Calculations on the Ru adatom on pseudomorphic 2 ML Ag/Mo(110) with transition-state theory on r²SCAN+rVV10 (remark: not checked against measurements; the added element's arrangement is assumed) yield a rate constant k_hop(25 °C) per path, easiest direction of 4.6e+06 s⁻¹, a rate constant k_hop(100 °C) per path, easiest direction of 6.8e+07 s⁻¹, a rate constant k_hop(250 °C) per path, easiest direction of 1.5e+09 s⁻¹ and a rate constant k_hop(400 °C) per path, easiest direction of 8.2e+09 s⁻¹.
Calculations on Zn adatom on bare TiN(111), Ti-terminated with transition-state theory on RPBE with rev-vdW-DF2's prefactor (remark: the same calculation in r2SCAN+rVV10 missed its lab check on barriers; the slab's magnetism may be an artefact) yield a rate constant k_hop(25 °C) per path, easiest direction of 2.8e+10 s⁻¹ and a rate constant k_hop(100 °C) per path, easiest direction of 6.7e+10 s⁻¹.
Calculations on a single Cu adatom on Cu(100) with Ir in a quarter of its top layer with transition-state theory on r²SCAN+rVV10 (remark: not checked against measurements; the adatom is partly embedded, or the surface buckles under it; the added element's arrangement is assumed) yield a rate constant k_hop(25 °C) per path, easiest direction of 38000 s⁻¹, a rate constant k_hop(100 °C) per path, easiest direction of 1.5e+06 s⁻¹, a rate constant k_hop(250 °C) per path, easiest direction of 1e+08 s⁻¹ and a rate constant k_hop(400 °C) per path, easiest direction of 1.1e+09 s⁻¹.
With transition-state theory on PBEsol with r²SCAN+rVV10's prefactor, we obtain for an isolated F adatom on W(110) (remark: the same calculation in r2SCAN+rVV10 missed its lab check on barriers; only a scale, as the barrier is under 3 kT) a rate constant k_hop(25 °C) per path, easiest direction of 3.4e+11 s⁻¹, a rate constant k_hop(100 °C) per path, easiest direction of 5.2e+11 s⁻¹, a rate constant k_hop(250 °C) per path, easiest direction of 8.4e+11 s⁻¹ and a rate constant k_hop(400 °C) per path, easiest direction of 1.1e+12 s⁻¹.
Calculations on a single Cu adatom on 1 ML pseudomorphic Au/Ru(0001) with transition-state theory on r²SCAN+rVV10 (remark: not checked against measurements; the added element's arrangement is assumed; only a scale, as the barrier is under 3 kT) yield a rate constant k_hop(100 °C) per path, easiest direction of 1.2e+11 s⁻¹, a rate constant k_hop(250 °C) per path, easiest direction of 2.7e+11 s⁻¹ and a rate constant k_hop(400 °C) per path, easiest direction of 4.2e+11 s⁻¹.
With transition-state theory on r²SCAN+rVV10 with RPBE's prefactor, we obtain for a single Ir adatom on fcc Co(100) (remark: this method missed its lab check on barriers) a rate constant k_hop(25 °C) per path, easiest direction of 1.2e-05 s⁻¹, a rate constant k_hop(100 °C) per path, easiest direction of 0.035 s⁻¹, a rate constant k_hop(250 °C) per path, easiest direction of 320 s⁻¹ and a rate constant k_hop(400 °C) per path, easiest direction of 50000 s⁻¹.
Calculations on an isolated Ru adatom on Ta(100) with transition-state theory on r²SCAN+rVV10 (remark: this method missed its lab check on barriers) yield a rate constant k_hop(25 °C) per path, easiest direction of 8.1e-20 s⁻¹, a rate constant k_hop(100 °C) per path, easiest direction of 1.8e-13 s⁻¹, a rate constant k_hop(250 °C) per path, easiest direction of 3.1e-06 s⁻¹ and a rate constant k_hop(400 °C) per path, easiest direction of 0.032 s⁻¹.